Computed values

With DFT (PBEsol), we obtain for SrFe2TiO6 (space group R32, #155) (remark: not the ground state) a ΔHf of -2.0 eV atom⁻¹.
Calculations on a sheet of MoSSe (-0.8% uniaxial strain in its plane, at right angles to a shortest lattice vector) with DFT (PBE) yield an energy difference ΔE with respect to the unstrained lattice of 0.766 meV atom⁻¹ and a uniaxial stress (tension positive) of -0.930 N/m.
Calculations on ordered MoS1.5Se0.5 (space group P3m1, #156) with GW (G0W0 from PBE) yield a calculated smallest valence-to-conduction band gap at the same k-point of 1.697 eV.
With PBE+D3(BJ), we obtain for In2Sb2S3Se3 (space group R3m) (at 1 GPa) (remark: doubtful) an average electron effective mass of 0.26 m0.
Calculations on Sr2TiSnO6 (space group P4/mmm, #123) with DFT-LDA yield a calculated smallest valence-to-conduction band gap at the same k-point of 2.308 eV.
Calculations on Ti4C3N (space group R-3m, #166) (biaxial ε∥ = -0.75%, (0001) plane) with GFN1-xTB (tight binding) yield a mean atomic volume of 10 A^3/atom.
With PET-MAD-S 1.6 (machine-learned potential), we obtain for Ga2AlSbAs2 (space group I-4m2, #119) a min. optical phonon freq. at Γ (imag. as negative) of 69.53 cm^-1.
With revPBE+D3, we obtain for sodium indate (space group R-3m, #166) (biaxial ε∥ = +0.8%, (0001) plane) an average electron effective mass of 0.27 m0.
With r2SCAN+rVV10, we obtain for Rb2MnTe2 (space group Ibam, #72) (at a pressure of 8 GPa) a magnetization M of 1.0 Bohr magnetons per atom.
Calculations on SrIn2P2 (space group P63/mmc, #194) with RPBE yield a ΔHf of -0.6 eV atom⁻¹.
Calculations on In8P5As2Sb (space group R3m, #160) with GFN1-xTB (tight binding) yield a mean atomic volume of 28 A^3/atom.
Calculations on sodium bismuthate (space group R3c, #161) (relaxed from R3c) with DFT (PBEsol) (remark: doubtful) yield a static relative permittivity of 18.